Simulation summary

[HSE06 with spin-orbit coupling where it matters, averaged at 300 K] thortveitite (Sc2Si2O7) (C2/m): mean hole mass in HSE06 = 3.51 mₑ
[r2SCAN+U] MnTiO4 (I4_1md): shear modulus = 120 GPa, Young's modulus = 308 GPa